Simulation summary

vdW-DF-cx gives neutral Rh_Zn in CaRhZn (C2/m) (36-atom cell) a density of electronic states g(E) within roughly 0.4 eV on either side of the Fermi level of 0.575 states/eV per atom.
HSE gives the (112̄0) facet of MnHgSe₂ (R3̄m) (8.4 Å film) a density of electronic states g(E) within roughly 0.2 eV on either side of the Fermi level of 0.167 states/eV per atom, a spin polarization around the Fermi energy of 71.32 % and a largest atomic spin magnetic moment of 3.950 μB.
HSE predicts that MnOF2 (P21/c) (remark: doubtful) has a computed band gap of 1.0 eV.
r2SCAN+SOC predicts that neutral V_W in Nb₂WSi₆ (C222) (36-atom cell) has a density of electronic states g(E) within roughly 0.4 eV on either side of the Fermi level of 0.301 states/eV per atom.
EAM (force field) predicts that CoNiCu₂ (R3̄m) has a lowest optical-branch frequency at the BZ center (negative for an imaginary mode) of 90.26 1/cm.
r²SCAN gives the (100) facet of Au₅Ag₂Al (Pbam) (8.4 Å film) a density of electronic states g(E) within roughly 0.2 eV on either side of the Fermi level of 0.325 states/eV per atom.
HSE gives Ga_Ge (next to 2 Ni and 1 Pt) in Zr₂PtNiGe₄ (Pm) (1 in 16) a density of electronic states g(E) within roughly 0.4 eV on either side of the Fermi level of 0.289 states/eV per atom.
GGA-PBEsol predicts that Fe12Co3Ni (Pm-3m) has a mean atomic volume of 11 Å³ per atom.
r²SCAN predicts that a neutral Ge-on-Si antisite in GeSi4O10 (F222) (30-atom cell, from the pure elements) has a formation enthalpy of 3.9 eV.
SevenNet-0 (machine-learned potential) gives V substituting for Si in orthorhombic BeSiN2 (Pna21) (1 in 8) a substitution energy of 2.0 eV.
LDA (VWN) predicts that YZnGa₂ (P4/mmm) has a density of electronic states g(E) within roughly 0.4 eV on either side of the Fermi level of 0.366 states/eV per atom.
MS-B86bl gives the (100) surface of MgCd2Hg2Te5 (Imm2) (9.2 Å film) (remark: doubtful: it includes the strain energy of another functional's geometry) a surface energy of 0.1 J m⁻².